Computed values

Compound; Case; Theory; Remark; Result
tetragonal P4mm KNbO3(001) slab between two Rh-terminated RhAl(001) contacts held at the same potential; 17 cation planes thick, ending in NbO2, CsCl-type RhAl strained to fit the film, abrupt single-domain model; PBEsol on r2SCAN+rVV10 geometries; "the same calculation in r2SCAN+rVV10 missed its lab check; the electrode is strained by up to 5.6%; sensitive to the k-mesh; carriers spilled into the film in r2SCAN+rVV10, so barriers and fields reflect a pinned band edge, not the interface; includes any change in the interface's bonding"; change in the interfacial barrier E_C − E_F on ferroelectric switching (P away from minus toward the electrode) 0.34 eV
Bi atom adsorbed on the surface of a freestanding 1T-SnS2 monolayer; -; HSE; a further charge may be stable; "lowest-energy charge state for a mid-gap Fermi level 1 e; maximum stable charge state 2 e; lower end of the range of stable charges 0.00 e"
elementary step cyclo[CH(CH3)CH2CH2CH2CH2CH2]* → cyclo[C(CH3)CH2CH2CH2CH2CH2]* + H* on the Mo(110) surface; -; RPBE//rev-vdW-DF2; the reactant is unbound in this method, so this means little; energy barrier for the surface reaction from the adsorbed initial state 1.32 eV
wurtzite-phase Al0.75Sc0.25N in which arsenic occupies 2.08% of the anion positions; stress-free, one quasi-random Al36Sc12N47As cell; r²SCAN; not checked against measurements; "unit-cell dimension a 3.245 Å; c-axis lattice constant 5.022 Å"